HSE06 + transition-state theory with r2SCAN prefactors predicts that interstitial hydrogen in amorphous indium zinc oxide (In:Zn = 1:2) (model 1 (156 atoms/cell)) (remark: a learned potential made the glass; the activation energy is too high, to judge by measurements) has an Arrhenius E_a of defect diffusivity D, charge +1, 100–400 °C of 1.11 eV and a log10 of the diffusion pre-exponential factor D_0 in cm²/s, charge state +1, 100 to 400 °C of -1.4.
transition-state theory on r2SCAN+rVV10 gives the reaction Si-O + HF → Si-F + H-O of one molecule with one Si-O bond in SiO₂ (amorphous, ordinary density, from bond switching) (for cleavage of one 1.62 Å bond selected for a low transition-state energy, where the attacked Si has 4 O neighbors and the departing O has 2 Si neighbors, with an Si–O–Si angle of 122°) (remark: not checked against measurements; the glass is a bond-switching model; may be several orders of magnitude too high; the attacked bond doesn't fully break; no tunnelling or back reaction) an intrinsic rate constant at 25 °C with the molecule in place at the bond (log10 of the value in s⁻¹) of 3.0 and a log10(r/s⁻¹) for the per-bond rate r at 25 °C and an equilibrium gas pressure of 1 bar of 3.0.
r2SCAN meta-GGA predicts that P on In's site in bixbyite In2O3 (Ia-3) (charge +2, on the In site with 6 O at 2.13 to 2.23 Å) (remark: such values missed their lab check, which had only other elements) has an In 3d binding-energy shift from the defect-free crystal in the initial-state approximation (average of 2 atoms 3.4 Å from the defect center) of 0.54 eV, an In 3d binding-energy shift from the defect-free crystal in the initial-state approximation (average of 2 atoms 3.5 Å from the defect center) of 0.83 eV, an In 3d binding-energy shift from the defect-free crystal in the initial-state approximation (average of 2 atoms 3.6 Å from the defect center) of 0.72 eV, a mean In 3d BE shift vs. defect-free bulk in the initial-state approximation (2 atoms 3.7 Å from the defect centre, lower-valued of 2 groups at this distance) of 0.68 eV, an initial-state In 3d core-level binding energy shift relative to the pristine crystal for an atom 3.7 Å from the defect center (higher value of 2 inequivalent site types at that distance) of 0.80 eV and an In 3d binding-energy shift from the defect-free crystal in the initial-state approximation (average of 2 atoms 3.8 Å from the defect center) of 1.00 eV.
r2SCAN-D4//ωB97X-D3(BJ) gives Br⁻ production by DEA to gas-phase POBr with PO as the neutral fragment (remark: not checked against measurements) a thermochemical threshold E_th(0 K) of -0.10 eV.
PBE0-D3(BJ)//ωB97X-D3(BJ) predicts that the gas-phase abstraction Al(C2H5)3 + OH → Al(CH3CH)(C2H5)2 + H2O has an enthalpy of reaction at 298 K of -105.4 kJ/mol.
r2SCAN+rVV10 predicts that an unsupported (1̄11) nanosheet comprising 5 cationic layers of m-HfO₂ (P21/c) (NH₃ coverage of 3 per 44 Å² on each side) (remark: not checked against measurements) has a specific surface energy (mean of both faces, relative to the crystal and free NH3 at 0 K) of 0.29 J/m2, a formation energy relative to monoclinic P21/c bulk and gas-phase NH₃ at 0 K of 78.9 meV per cation and an E_ads per NH₃ on the clean slab (negative if exothermic) of -1.101 eV.
r2SCAN + T-matrix and Boltzmann transport gives an interstitial Ta atom (Taᵢ) in 3C-carborundum (defect charge +3, conc. 1E20 cm-3, temp. 300 K, relaxation-time approx., w/o free-carrier scattering) (remark: this method missed its lab check on dopants that give free carriers; the defect's scattering is probably a little low; may not be converged in the phonon mesh) a frequency at which the cumulative κ_L reaches 50% of its total of 1.9 THz and a phonon mean free path at 50% cumulative thermal conductivity of 760 nm.
RPBE + dilute-defect thermodynamics gives a native Sc interstitial (Scᵢ) in Al₂Sc (Fd3̄m, #227) (with one aluminum atom dislodged from its original site) (remark: not checked against measurements) an effective defect formation energy in the stoichiometric compound at low temperature of 4.26 eV.
ωB97M(2)//PBE0-D3(BJ) predicts that the gas-phase reaction GaF3(CO) → GaF3 + CO (remark: this method missed its lab check) has a bond strength as the dissociation enthalpy at T = 298 K of 49.1 kJ/mol.
HSE06-D3(BJ)//r2SCAN+rVV10 gives the reaction O-H* + BCl3 → O-BCl2* + HCl (first ligand exchange) on Si(100)-2×1 saturated with coadsorbed OH and H (one pair per dimer, all OH on one side of the row) (1.18 nm² surface cell) (remark: r2SCAN+rVV10 missed its lab check on barriers) a ΔE‡ relative to the adsorbed reactants of 1.04 eV, a barrier height measured from the separated reactants of -0.08 eV, an E(TS) − E(adsorbed products) of 0.88 eV and an effective activation barrier E_eff (maximum height of any state above any preceding state, desorption included) of 1.04 eV.
r2SCAN meta-GGA gives an O atom (bonded to 4 In; 2.51 Å from the defect) at interstitial H (charge +1; as a hydroxyl; nearest metals Zn at 2.3 Å, In at 2.6 Å, In at 2.7 Å, In at 2.9 Å and In at 2.9 Å) in amorphous 2:1:1 indium-gallium-zinc oxide (remark: such values missed their lab check; a learned potential made the glass) an electric quadrupole coupling constant C_Q of the O-17 nucleus of -3.91 MHz and a quadrupolar asymmetry parameter η_Q of 0.83.
CCSD(T)//ωB97X-D3(BJ) predicts that the ionizing collision of an electron with a free BBr₂(SH) molecule producing BBr(SH) + Br⁺ + 2e (remark: not checked against measurements) has a thermochemical threshold E_th(0 K) of 15.86 eV.